Calculated properties

According to BEEF-vdW on rescaled rev-vdW-DF2 geometries, inward diffusion of O at the Ir(111) surface (1.7 O atoms/nm², from its most stable site up to 2.15 Å deep to that 2.15 to 4.3 Å deep) (remark: not checked against measurements; magnetic, but relaxed without spin; the saddle leads to a state with a displaced host atom; not the effective barrier, as the route passes a lower minimum that would trap the atom) has an energy of the saddle point relative to the starting site (without zero-point energy) of 3.01 eV.
According to HSE06 ΔSCF, a Hf atom (bonded to 5 O at 1.96 to 2.18 Å; 0.7 Å into the amorphous SiO2 from the SiO2/HfO2 interface nearest the channel's upper face) in a stack of HfO2/SiO2 on Si0.75Ge0.25(001) strained to Si (remark: atoms' shifts narrowly missed their lab check; one small model of the interface; the alloy is an ordered stand-in; a final state kept from drawing electrons into an empty level; the frozen core made Hf's shifts 21% too large in test molecules; includes this model's interface dipole) has a core-level Hf 4f binding-energy shift (relative to the mean line inside the amorphous HfO2) of 0.69 eV.
At the r2SCAN ΔSCF on r2SCAN+rVV10 geometries level, an N atom (bonded to N) of intact adsorbed N2O on hydroxylated monoclinic HfO2(001) surface (7.6 bridging OH/nm²) (at a coverage of 0.95/nm²) (remark: not checked against measurements; less sure, as electrons probably drifted into a level that the hole pulls down) shows a core-level N 1s binding-energy shift (relative to N bonded to N in gaseous N2O) of -1.18 eV and a final-state (screening) part of the N 1s shift (relative to N bonded to N in gaseous N2O) of -2.00 eV.
At the RPBE on rescaled r2SCAN geometries level, an I_i center in NiSi (nickel monosilicide) (Pnma) (lowest-energy site, I referenced to HI with H2 as by-product) (remark: not checked against measurements; the lowest interstitial has a host atom off its site, which may take a high barrier to reach; the small cell strains the interstitial, raising its energy) shows a solution energy (without zero-point energy) of 6.57 eV and a solution energy (with zero-point energy from r2SCAN) of 6.59 eV.
According to HISS, a near-interface V_Ga for SiO2 on polar-face GaN (3.9 Å into the GaN from interface 2 (N-face (000-1) GaN against SiO2), site bonded to 4 N) (remark: one site in one model; the defect moves or rebonds away from this site; not converged with the cell's size; an unsure charge correction; the same calculation in HSE06 missed its lab check) has an effective correlation energy U (charge +3) of 0.94 eV and an effective correlation energy U (charge +2) of 0.63 eV.
At the r²SCAN level, CuAl2 (copper dialuminide) (I4/mcm) (C16 structure, (110)[001] shear, all other stress components relaxed) (remark: the structure may change to another form before the highest stress; past the first instability in r2SCAN) shows a distance between the Al-Al neighbours that the load stretches most (at 38.5% shear strain) of 3.688 Å.
At the r2SCAN+rVV10 on rescaled r2SCAN geometries level, the V_Al–P complex in OsAl (Pm-3m) (remark: not checked against measurements; the lone vacancy reconstructs, with one Os atom moved from its own site to a site of Al) shows a log10 of the vacancies per host atom needed to trap half of the P (100 °C) of -90.8, a log10 of the vacancies per host atom needed to trap half of the P (400 °C) of -50.2 and a log10 of the vacancies per host atom needed to trap half of the P (800 °C) of -31.4.
According to RPBE//r2SCAN+rVV10, the reaction Zn(C2H5)2(g) + H* → ZnC2H5* + C2H6(g) (exchange with a surface group; the molecule's C atom bonds to the surface group's H atom, and the rest of the molecule stays on the surface) at a surface N adatom on H-terminated GaN(0001)-(2×2) with N adatoms (1.05 nm² surface cell) (remark: not checked against measurements; a lower path may exist) has an activation barrier (from the adsorbed state) of 1.40 eV, a transition-state energy (relative to the separated reactants) of 1.94 eV, a reverse barrier (from the adsorbed products) of 2.38 eV and an overall barrier (largest rise from any state to a later one, desorption included) of 1.94 eV.
According to RPBE//rev-vdW-DF2, the reaction Al(C2H5)3* → Al(C2H5)2* + C2H5* on Al-terminated γ-TiAl(110) precovered with 17.5 Al per nm² (1.37 nm² cell) (remark: no saddle was found on the path; the top lies below the separated reactants or products) has an energy of the proposed path's top above the adsorbed reactant of -0.02 eV, an energy of the proposed path's top relative to the gas-phase reactant of 0.07 eV and an energy of the proposed path's top less that on the clean surface, both relative to the gas of -0.06 eV.
At the HSE06 level, the Hf_Zr–N_O complex in monoclinic zirconia (charge +2, spin 1/2, on the O site with 3 Zr at a mean 2.09 Å, about C1 symmetry, nucleus: Hf with 6 O at 2.06 to 2.25 Å and 1 N at 2.24 Å, part of the defect, 2.24 Å from the atom with the most spin) shows a net spin on the atom (in its Voronoi cell) of -0.004 electrons, a net p spin on the atom (in its PAW sphere) of -0.001 electrons and a net d spin on the atom (in its PAW sphere) of -0.006 electrons.
According to r2SCAN on HSE06 geometries, the Ga_Al–v_O complex in θ-alumina (C2/m) (charge -1, spin 1/2, on the Al site with 4 O at a mean 1.77 Å and the O site with 3 Al at a mean 1.79 Å, about C1 symmetry, nucleus: O with 3 Al at 1.88 to 1.94 Å and 1 Ga at 1.99 Å, 4.54 Å from the atom with the most spin) (remark: in a test radical the isotropic part was over 25% off the all-electron value) has an isotropic ¹⁷O hyperfine coupling a of -67.8 MHz and an axial ¹⁷O hyperfine coupling b (A∥ = a + 2b) of -6.67 MHz.
At the r2SCAN+rVV10//rev-vdW-DF2 level, the reaction SiHI3* → SiI3* + H* on Si-terminated ZrSi2(021) (axes c < a < b) (remark: not checked against measurements) shows a reaction energy (each species adsorbed separately) of -1.49 eV.
At the HSE06 level, a Ge_La center in hexagonal lanthanum oxide (charge -2, spin 1/2, about C1 symmetry, nucleus: La with 7 O at 2.34 to 2.81 Å, 3.89 Å from the atom with the most spin) (remark: this charge is never the stable one; the isotropic part lacks core polarization) shows a principal ¹³⁹La hyperfine value (smallest in size) of 12.8 MHz, a principal ¹³⁹La hyperfine value (middle in size) of 13.2 MHz and a principal ¹³⁹La hyperfine value (largest in size) of 18.3 MHz.
According to PBEsol on r2SCAN geometries, vacancy-mediated rhenium diffusion in Ta2AlC (P63/mmc) (occupying the Al lattice site, associated with a missing Al atom) (remark: the same calculation in r2SCAN missed its lab check; diffusion in real samples may be far faster) has an activation energy of diffusion with equilibrium vacancies (against bulk Al) of 4.33 eV.
According to PBEsol on HSE06 geometries, a Rh_Ge center in rutile germanium dioxide (P42/mnm) (charge +1, spin 1, about D2h symmetry, nucleus: Rh with 6 O at 1.91 to 1.92 Å, part of the defect and with the most spin) (remark: transition-metal guests' couplings missed their lab check; the orbital term is left out, and may be large) has an isotropic ¹⁰³Rh hyperfine coupling a of 23.1 MHz and an axial ¹⁰³Rh hyperfine coupling b (A∥ = a + 2b) of -8.91 MHz.
According to HSE06 on r2SCAN geometries, a Zn atom (bonded to 4 O; to 5 O without the defect; 3.45 Å from the defect) at an O vacancy with one H 2.5 Å away (charge -1; as H on metal; the missing O was bonded to 2 In and 2 Zn; the metals nearest to the vacant site are In at 1.6 Å, In at 1.9 Å, In at 2.5 Å, Zn at 2.5 Å and Zn at 2.8 Å) in a-InGaZnO (In:Ga:Zn = 5:1:6) (remark: such values missed their lab check; a learned potential made the glass; it may ionize in a larger cell; metals trap two of the electrons, and in HSE06 such forms are almost never as stable as charge +1; includes a lasting rearrangement of the glass) has a quadrupole coupling C_Q of ⁶⁷Zn of 17.4 MHz.
At the HSE06-D3(BJ)//r2SCAN+rVV10 level, the etch step ClF3(g) → ClF2 (on 1 As and 1 In) + F (on 1 In) (ClF3 breaking its Cl-F bond) on clean InAs(110) (1.57 nm² surface cell) (remark: not checked against measurements) shows a reaction energy (from the separated reactants to the product) of -3.59 eV.
At the r2SCAN on r2SCAN+rVV10 geometries level, a C atom (in C6H18N3Ti; bonded to 3 H and N; one of 6 alike) of the adsorbed product of the step Ti(NMe2)4 → Ti(NMe2)3* + NMe2* on pristine GaAs(110) (at a coverage of 0.74/nm²) (remark: the product may have lower forms) shows a Bader charge of C (ground state) of 0.26 e, a Bader charge of C (with the core hole, counting its charge) of -0.80 e, an adsorbate's gain of Bader electrons with the core hole (which overstates the charge transfer) of 0.23 and a range of the initial-state C 1s shifts over the like atoms (highest less lowest) of 0.54 eV.
At the transition-state theory with Eckart tunneling on ωB97M-V//ωB97X-D3(BJ) level, the gas-phase oxidative addition of CH3CH2I to IrCl3 to form Ir(C2H5)Cl3I (remark: this method missed its lab check on rates; part of the path wasn't followed, so the barrier may be higher; needs a change of spin, so may be far slower; another path, which needs no crossing of spins, may set the rate; overstated, as the saddle lies below the reactants; may be far slower at low pressure; strong spin-orbit coupling is left out; backside and radical paths weren't searched) shows a log10 of the reaction probability per collision (100 °C, singlet path, high-pressure limit) of -5.4, a log10 of the reaction probability per collision (200 °C, singlet path, high-pressure limit) of -5.6, a log10 of the reaction probability per collision (300 °C, singlet path, high-pressure limit) of -5.8 and a log10 of the reaction probability per collision (400 °C, singlet path, high-pressure limit) of -5.9.
At the r²SCAN level, a suspended (111)-oriented film, 1.19 nm in thickness, of Au (gold) (Fm-3m) (5 layers of atoms, upper face decorated with ordered hydrogen adatoms at an areal density of 6.8 nm⁻²) (remark: the adsorbed layer is unstable against desorbing as molecules) shows a height of H above the film's highest atom of 0.66 Å and a shortest distance from adsorbed H to Au of 1.87 Å.
At the rev-vdW-DF2 level, the step HCl* → Cl* + H* on the Si-terminated NiSi2(111) surface with a Cl precoverage of 5.2 nm⁻² (surface cell area 1.15 nm²) (remark: this method missed its lab check on clean surfaces' barriers; any barrier to entering the layer is left out) shows an energy of the transition state relative to the gas-phase reactant of 0.06 eV.
According to PBEsol ΔSCF on r2SCAN+rVV10 geometries, a C atom (in C6H14N; bonded to H, N and 2 C; one of 2 alike) of the adsorbed product of the step SiH3* → SiH2* + H* (earlier: SiH3(NiPr2) dissociates at its bond to NiPr2) on bare w-ZnO(10-10) (at a coverage of 0.75/nm²) (remark: its lab check passed, but had no case like this; the product may have lower forms) has a core-level C 1s binding energy (from the vacuum level of the adsorbate-free surface, calibrated to one measured line) of 290.13 eV.
According to rev-vdW-DF2, the band of the bend of SiH bonded to three Si (4 modes per cell) beside the reacting site before the step B2H6(g) → BH3* + BH3(g) (at two neighbouring top atoms (bare Si and bare Si)) on otherwise H-terminated Si(111) (cell area 1.2 nm²) has a harmonic wavenumber (intensity-weighted mean) of 602 cm-1.
At the r2SCAN+rVV10//rev-vdW-DF2 level, the elementary step C2H2* → 2CH* on CoSi2(110) (Co/Si-terminated) (remark: not checked against measurements) shows a reaction energy (each species adsorbed separately) of 0.06 eV.
At the r2SCAN+rVV10 level, zinc blende ZnO with Na on 4.17% of the cation sites and B on 4.17% of the cation sites (stress-free, one quasi-random Zn44Na2B2O48 cell) shows a volume per cation site of 22.91 Å³.
According to r2SCAN+rVV10//rev-vdW-DF2, the dissociation of adsorbed C2H5 into adsorbed CH3CH and H on the Hf/N-terminated HfN(100) surface (remark: not checked against measurements) has a reaction energy (each species adsorbed separately) of 0.65 eV.
At the r2SCAN+rVV10 level, a vdW bilayer of Al2Te3 with α-In2Se3-type layers stacked AbBcA BaCcB and their four-coordinate sides pointing away from each other (site order: bottom to top, uppercase = anion) (remark: not checked against measurements) shows a valence band maximum relative to the vacuum above (at 0.30 of the way from Γ to M) of -4.373 eV, a share of the valence band maximum on layer 1 from the bottom of 68 %, a share of the valence band maximum on layer 2 from the bottom of 32 %, a conduction band minimum relative to the vacuum above (at 0.91 of the way from Γ to M) of -3.312 eV, a share of the conduction band minimum on layer 1 from the bottom of 29 % and a share of the conduction band minimum on layer 2 from the bottom of 71 %.
At the HSE06 level, interstitial H near the interface of non-crystalline SiO2 on β-Ga2O3(-201) (5.2 Å into the β-Ga2O3 from interface 2, bonded to 1 O at charge +1, bonded to 2 Ga at charge -1) (remark: one site in one model; a metastable level; the H stays a proton, with its electrons on the stack's own atoms; this method missed its lab check; includes rebonding) shows a vertical level above valence band of β-Ga2O3 (charge -1 to 0) of 0.98 eV, a relaxation energy after the vertical transition (charge -1 to 0) of 2.23 eV and a mass-weighted displacement ΔQ between the charge states (0/-1) of 3.6 amu^½ Å.
According to ωB97M-V//ωB97X-D3(BJ), gaseous n-C3F7OCF=CF2 (name: perfluoro(propyl vinyl ether)) has a F 2p share of the extra electron's orbital in the relaxed anion of 11 %.
According to a collision-limit estimate on CCSD(T)//PBE0-D3(BJ), the gas-phase reaction VF4 → VF3 + F (remark: not checked against measurements; the program warned about an electronic state) has a log10 of an upper bound on the high-pressure rate constant in s⁻¹ (200 °C) of -31.7, a log10 of an upper bound on the high-pressure rate constant in s⁻¹ (300 °C) of -23.1 and a log10 of an upper bound on the high-pressure rate constant in s⁻¹ (400 °C) of -17.1.
At the binary-encounter-Bethe (BEB) theory on G0W0 levels//ωB97X-D3(BJ) level, gaseous TiCp2Me (name: bis(cyclopentadienyl)(methyl)titanium) (remark: not checked against measurements) shows a peak total electron-impact ionization cross section of 32.3 Å² and an electron energy at the peak of the ionization cross section of 71 eV.
At the ωB97M-V//r2SCAN+rVV10 level, clean In0.5Ga0.5As(110) with adsorbed Si2Cl6 (intact molecule, surface coverage 0.69 nm^-2) (remark: the same calculation in r2SCAN+rVV10 missed its lab check; the alloy is an ordered stand-in; at best metastable, as a reacted form is lower in r2SCAN+rVV10) shows an adsorption energy (negative if bound) of -1.02 eV.